DFT results

HSE06 hybrid DFT gives Ba4Si3O10 (I4/mmm) a calculated smallest direct gap of 4.090 eV.